Computed values

tetragonal Ti$_{4}$VPd$_{3}$ (P4/mmm, #123), (110) facet, slab thickness = 6.1 Å by HSE12 (remark: doubtful: it includes the strain energy of another functional's geometry) => surface energy γ 1.9 J/m2
tetragonal CsKPdH$_{2}$ (I4mm, #107), (110) facet, slab thickness = 9.0 Å by GGA-PBEsol => surface energy γ 0.2 J/m2
tetragonal LaRhNP (P4/nmm, #129), (100) facet, slab thickness = 5.8 Å by PET-MAD-S 1.6 (machine-learned potential) => surface energy γ 1.5 J/m2
Co2ZrGe2 (I4/mmm), (100) surface, 7.5 Å film by HISS+SOC (remark: doubtful: it includes the strain energy of another functional's geometry) => surface energy γ 2.4 J/m2
tetragonal Nb$_{3}$Ru$_{4}$Cu (I4/mmm, #139), (100) facet, slab thickness = 6.6 Å by HISS (remark: doubtful: it includes the strain energy of another functional's geometry) => surface energy γ 3.0 J/m2
HgTl (Pm-3m), (110) surface, 10.6 Å film by SG4 => surface energy γ 0.3 J/m2
Bi3SeS3 (P21/m), (010) surface, 7.7 Å film by rev-vdW-DF2 (remark: doubtful: it includes the strain energy of another functional's geometry) => surface energy γ 0.4 J/m2
tetragonal La$_{3}$Si$_{2}$C$_{2}$ (I4/mmm, #139), (100) facet, slab thickness = 7.6 Å by GGA-PBEsol => surface energy γ 1.3 J/m2
NiAs-type TiSe (P63/mmc), (11-20) surface, 8.4 Å film by r2SCAN+SOC (remark: doubtful: it includes the strain energy of another functional's geometry) => surface energy γ 1.0 J/m2
In2ZrTe3 (C2/m), (010) surface, 19.2 Å film by LDA => surface energy γ 0.7 J/m2
TlAuI6 (C2/m), (110) surface, 12.9 Å film by vdW-DF2 (remark: doubtful: it includes the strain energy of another functional's geometry) => surface energy γ 0.1 J/m2
tetragonal AuZn$_{4}$Ga (P4/mmm, #123), (110) facet, slab thickness = 7.3 Å by HISS (remark: doubtful: it includes the strain energy of another functional's geometry) => surface energy γ 0.5 J/m2
cubic TiFe$_{2}$Rh (F$\bar{4}$3m, #216), (110) facet, slab thickness = 6.2 Å by SCAN+rVV10 (remark: doubtful: it includes the strain energy of another functional's geometry) => surface energy γ 2.6 J/m2
tetragonal LaIrPtSi$_{2}$ (P4/nmm, #129), (100) facet, slab thickness = 6.3 Å by r²SCAN => surface energy γ 1.6 J/m2
tetragonal CaAg$_{2}$GaS$_{4}$ (I$\bar{4}$2m, #121), (100) facet, slab thickness = 10.2 Å by LDA (remark: doubtful: it includes the strain energy of another functional's geometry) => surface energy γ 0.6 J/m2
cubic Rh$_{3}$Sn (Pm$\bar{3}$m, #221), (111) facet, slab thickness = 4.5 Å by r²SCAN => surface energy γ 1.5 J/m2
trigonal CdZn$_{3}$Se$_{2}$Te$_{2}$ (P3m1, #156), (11$\bar{2}$0) facet, slab thickness = 8.4 Å by HISS (remark: doubtful: it includes the strain energy of another functional's geometry) => surface energy γ 0.2 J/m2
RbMgCrF6 (P312), (11-20) surface, 7.8 Å film by r²SCAN => surface energy γ 0.7 J/m2
monoclinic Pd$_{8}$Cu$_{3}$ (C2/m, #12), (001) facet, slab thickness = 9.4 Å by HSE (remark: doubtful: it includes the strain energy of another functional's geometry) => surface energy γ 1.6 J/m2
Rb2SbF5 (Cmcm), (001) surface, 6.8 Å film by SevenNet-l3i5 (machine-learned potential) => surface energy γ 0.2 J/m2
rhombohedral Ir$_{2}$CoAl$_{4}$ (R$\bar{3}$m, #166), (0001) facet, slab thickness = 13.3 Å by r2SCAN+rVV10 => surface energy γ 1.8 J/m2
NaYTl2Cl6 (R-3), (11-20) surface, 7.5 Å film by r²SCAN => surface energy γ 0.3 J/m2
hexagonal magnesium oxide (P6$_{3}$mc, #186), (11$\bar{2}$0) facet, slab thickness = 8.1 Å by SCAN (remark: doubtful: it includes the strain energy of another functional's geometry) => surface energy γ 1.6 J/m2 [experimental value: MgO (Fm-3m): mean surface energy = 1 J/m² (298 K, in vacuum or inert gas)]
tetragonal SrMnRhGe$_{2}$ (I$\bar{4}$m2, #119), (100) facet, slab thickness = 8.2 Å by SevenNet-l3i5 (machine-learned potential) => surface energy γ 0.8 J/m2
tetragonal lithium oxide (P4$_{2}$/mnm, #136), (001) facet, slab thickness = 13.8 Å by SevenNet-0 (machine-learned potential) => surface energy γ 1.0 J/m2
tetragonal SrMg$_{2}$Zn$_{2}$ (I4/mmm, #139), (100) facet, slab thickness = 6.6 Å by GGA-PBEsol => surface energy γ 0.8 J/m2
Ba8ZnGa2 (C2/m), (110) surface, 5.5 Å film by HSE (remark: doubtful: it includes the strain energy of another functional's geometry) => surface energy γ 0.2 J/m2
rhombohedral YAgOSe (R$\bar{3}$m, #166), (11$\bar{2}$0) facet, slab thickness = 9.9 Å by r²SCAN => surface energy γ 0.6 J/m2
α-polonium, (311) facet, slab thickness = 7.0 Å by r2SCAN+D3(BJ) (remark: doubtful: it includes the strain energy of another functional's geometry) => surface energy γ 0.4 J/m2
monoclinic LaCu$_{2}$F$_{6}$ (C2/m, #12), (110) facet, slab thickness = 3.7 Å by HSE (remark: doubtful: it includes the strain energy of another functional's geometry) => surface energy γ 0.2 J/m2
trigonal Ti$_{2}$SnO$_{6}$ (P$\bar{3}$1m, #162), (11$\bar{2}$0) facet, slab thickness = 10.0 Å by LDA (remark: doubtful: it includes the strain energy of another functional's geometry) => surface energy γ 1.4 J/m2
trigonal Y$_{3}$Bi$_{2}$S (P$\bar{3}$m1, #164), (10$\bar{1}$0) facet, slab thickness = 14.6 Å by SevenNet-0 (machine-learned potential) => surface energy γ 0.8 J/m2